AgAsO6W in P-31c, #163 by r²SCAN (remark: has imaginary modes) => wavenumber of the most imaginary phonon mode -71 1/cm, maximum phonon frequency 796 1/cm